Crystal, Space group, Functional, Volume per atom [Å³ per atom]
Co2Cu3In5, P3m1, PET-OMat-S (machine-learned potential), 18